Computed values

F-terminated m-HfO$_2$($\bar{1}$11) (18.3 F nm⁻²), ligand transfer F* + CF3COOH → CF3COO* + HF, which hands CF3COO to a top Hf atom (originally bonded to 5 F and 3 O), 1.31 nm² cell; r²SCAN+rVV10 (remark: the starting site has a lower form; the surface is metastable, as it has a lower form); zero-point correction to the adsorption energy before reaction 0.05 eV
bare beta-Mo$_2$N(001), etch step *NH + HF(g) → F (on 1 Mo) + *NH-H (HF splitting its H-F bond; once the site has reacted with 1 HF), 1.44 nm² cell; r²SCAN+rVV10 (remark: r2SCAN+rVV10's magnetism here may be an artefact; the surface is metastable, as it has a lower form); zero-point correction to the adsorption energy before reaction 0.05 eV; zero-point correction to the reaction energy (from the separated reactants to the product) 0.13 eV
clean AlSb(110), reaction Zn(CH3)2(g) → ZnCH3* + CH3* (dissociative adsorption; ZnCH3 goes to the Sb atom and CH3 to the Al atom) at two bonded surface atoms (bare Al and bare Sb), 1.61 nm² cell; r²SCAN+rVV10; zero-point correction to the adsorption energy before reaction 0.03 eV; zero-point correction to the reaction energy (from the separated reactants to the product) 0.03 eV
Br/Ge(100)-(2×1) with Br-Ge-Ge-Br dimers, etch step (*Ge)2(*GeBr)GeBr + MeOH(g) → (*Ge)2(*GeBr)Ge(OCH3) + HBr(g) (MeOH replacing Br), 1.28 nm² cell; r²SCAN+rVV10; zero-point correction to the adsorption energy before reaction 0.01 eV; zero-point correction to the reaction energy (from the separated reactants to the separated products) -0.11 eV
NH$_2$/NH-terminated β-Si$_3$N$_4$(0001) (6.0 NH$_2$/nm², 6.0 NH/nm²), etch step (*N)2ZrF2 + HF(g) → (*N)ZrF3 + *NH (HF breaking the Zr-N back bond; once the site has reacted with 1 HF; Zr in place of the reacting Si atom; the site also has a dative bond to *NH; the site also has a dative bond to *NH2), 1.50 nm² cell; r²SCAN+rVV10; zero-point correction to the adsorption energy before reaction 0.04 eV; zero-point correction to the reaction energy (from the separated reactants to the product) 0.11 eV
α-AlF3(01-12) at its fivefold site, ligand transfer F* + Ga(NMe2)3 → NMe2* + GaF(NMe2)2, which hands NMe2 to a top Al atom (originally bonded to 5 F), 1.92 nm² cell; r²SCAN+rVV10; zero-point correction to the adsorption energy before reaction 0.1 eV